When the reaction O-MoOCl3* + H2O + H2O → O-MoOCl2(OH)* + HCl + H2O (co-reactant's ligand exchange; following O-H* + MoOCl4 → O-MoOCl3* + HCl; the grafted Mo is bonded to one O of the surface) on α-cristobalite SiO2(101) with 4.9 single silanols per nm² (1.63 nm² cell) is calculated with HSE06-D3(BJ)//r2SCAN+rVV10 (remark: r2SCAN+rVV10 missed its lab check on barriers; a lower path may exist; no saddle was found), the activation energy with respect to the adsorbed reactant is 1.69 eV.